Calculated properties

crystal & symmetry & case & functional & remark & result \\
\hline
HfV2SnS8 & Pm & - & rVV10 & - & electronic density of states near the Fermi level (within about 0.4 eV) 0.468 states/eV per atom; electron spin polarization in an energy window around E$_{F}$ 55.02 %; largest on-site spin moment 1.012 μB \\
hafnium titanium phosphide Hf$_{2}$Ti$_{2}$P$_{5}$ & C2/m, No. 12 & - & TPSS & - & electronic density of states near the Fermi level (within about 0.4 eV) 0.384 states/eV per atom; ΔH$_{mix}$ relative to Ti$_{4}$P$_{5}$ (I4/m) and Hf$_{4}$P$_{5}$ (I4/m) 22.95 meV atom⁻¹ \\
strontium zinc gallium germanide Sr$_{2}$ZnGa$_{4}$Ge$_{3}$ & P$\bar{4}$m2, No. 115 & neutral Ga-site vacancy (V$_{Ga}$) (site 3 of 3), 30-atom host supercell & HSE06 & - & electronic density of states near the Fermi level (within about 0.4 eV) 0.241 states/eV per atom \\
VNi14Ga & P4/mmm & - & r2SCAN+rVV10 & doubtful & electronic density of states near the Fermi level (within about 0.4 eV) 0.996 states/eV per atom; electron spin polarization in an energy window around E$_{F}$ -64.18 %; largest on-site spin moment 0.951 μB \\
La2PdAs2 & P63/mmc & - & N12 & - & electronic density of states near the Fermi level (within about 0.4 eV) 0.301 states/eV per atom \\
niobium manganese germanide Nb$_{2}$Mn$_{3}$Ge & R$\bar{3}$m, No. 166 & neutral Mn-site vacancy (V$_{Mn}$), 24-atom host supercell & PBEsol & - & electronic density of states near the Fermi level (within about 0.4 eV) 1.131 states/eV per atom; electron spin polarization in an energy window around E$_{F}$ 28.45 %; largest on-site spin moment 1.050 μB \\
Zr3PdCu2Al3 & P31m & neutral Zr-on-Al antisite, 27-atom cell & OFR2 & - & electronic density of states near the Fermi level (within about 0.4 eV) 0.611 states/eV per atom \\
Ba-Mg-Zn compound BaMg$_{6}$Zn$_{4}$ & P$\bar{6}$m2, No. 187 & neutral antisite Mg on the Zn sublattice (Mg$_{Zn}$) (8-fold site), 33-atom host supercell & r2SCAN & - & electronic density of states near the Fermi level (within about 0.4 eV) 0.388 states/eV per atom \\
B2 YIn & Pm-3m & neutral C interstitial, 32-atom cell & BEEF-vdW & - & electronic density of states near the Fermi level (within about 0.4 eV) 0.582 states/eV per atom \\
Ir-Rh-Co compound IrRh$_{5}$Co$_{8}$ & C2, No. 5 & - & HSE06 & - & electronic density of states near the Fermi level (within about 0.4 eV) 0.449 states/eV per atom; electron spin polarization in an energy window around E$_{F}$ -38.48 %; largest on-site spin moment 2.293 μB \\
CaPd4Al6 & P-6m2 & - & PBEsol & - & electronic density of states near the Fermi level (within about 0.4 eV) 0.356 states/eV per atom \\
1T-palladium diselenide & - & - & r2SCAN & - & electronic density of states near the Fermi level (within about 0.4 eV) 0.370 states/eV per atom \\
Ru-Ga-Al compound RuGa$_{2}$Al$_{6}$ & P31m, No. 157 & neutral antisite Ga on the Al sublattice (Ga$_{Al}$) (13-fold site), 27-atom host supercell & MVS & - & electronic density of states near the Fermi level (within about 0.4 eV) 0.213 states/eV per atom \\
Ni-Au-In-Sn compound Ni$_{6}$AuIn$_{3}$Sn$_{2}$ & Pmm2, No. 25 & Si atom occupying a Sn lattice site (Si$_{Sn}$) (site 1 of 2), 1 of 4 replaced & r2SCAN+SOC & - & electronic density of states near the Fermi level (within about 0.4 eV) 0.597 states/eV per atom \\
hafnium germanide Hf$_{3}$Ge$_{2}$ & P4/mbm, No. 127 & Pt atom occupying a Ge lattice site (Pt$_{Ge}$), 1 of 12 replaced & HISS & - & electronic density of states near the Fermi level (within about 0.4 eV) 0.485 states/eV per atom \\
Sr-Ca-Al compound Sr$_{2}$CaAl$_{9}$ & R$\bar{3}$m, No. 166 & - & PBEsol & - & electronic density of states near the Fermi level (within about 0.4 eV) 0.412 states/eV per atom \\
technetium(III) bromide & Pmmn, No. 59 & neutral Br-site vacancy (V$_{Br}$) (site 1 of 4), 32-atom host supercell & optB88-vdW & - & electronic density of states near the Fermi level (within about 0.4 eV) 0.982 states/eV per atom \\
L12 Pt$_{3}$Sn & - & Si atom occupying a Sn lattice site (Si$_{Sn}$), doped with 25% silicon & r2SCAN & - & electronic density of states near the Fermi level (within about 0.4 eV) 0.271 states/eV per atom \\
ScHf2Fe9 & R-3m & neutral Hf-on-Fe antisite (site 2 of 3), 36-atom cell & r2SCAN+rVV10 & - & electronic density of states near the Fermi level (within about 0.4 eV) 0.540 states/eV per atom; electron spin polarization in an energy window around E$_{F}$ -19.55 %; total spin moment per cell 50.02 μB; largest on-site spin moment 2.630 μB \\
TaRe3S4Te4 & R3m & V substituting for Ta, 1 in 4 & HSE06 & - & electronic density of states near the Fermi level (within about 0.4 eV) 0.272 states/eV per atom \\
Pd-Ni compound Pd$_{3}$Ni$_{7}$ & P$\bar{6}$m2, No. 187 & - & r2SCAN & - & electronic density of states near the Fermi level (within about 0.4 eV) 1.222 states/eV per atom; electron spin polarization in an energy window around E$_{F}$ -62.67 %; largest on-site spin moment 0.914 μB \\
nickel silver indium antimonide Ni$_{3}$Ag$_{6}$InSb & Cm, No. 8 & - & HSEsol & - & electronic density of states near the Fermi level (within about 0.4 eV) 0.304 states/eV per atom \\
tin lead cadmium sulfide SnPb$_{2}$CdS$_{4}$ & P4/mmm, No. 123 & - & PBEsol & - & electronic density of states near the Fermi level (within about 0.4 eV) 0.136 states/eV per atom \\
Y$_{6}$GeTe$_{3}$Se$_{2}$ & C2/m, No. 12 & Br atom occupying a Te lattice site (Br$_{Te}$) (site 1 of 2), 1 of 9 replaced & N12 & - & electronic density of states near the Fermi level (within about 0.4 eV) 0.426 states/eV per atom \\